Computed values

formula & space group & system & method & strain energy per atom [meV atom⁻¹] & avg. in-plane stress (+ = tension) [GPa] \\
\hline
Ni$_4$Y$_2$MgSi$_3$ & #115 & +1.5% equibiaxial strain in (110) & SevenNet-l3i5 (machine-learned potential) & 3.722 & 2.558 \\
HfTiCu & P4/nmm & +1.5% biaxial strain in the (110) plane & PET-MAD-S 1.6 (machine-learned potential) & 3.873 & 2.439 \\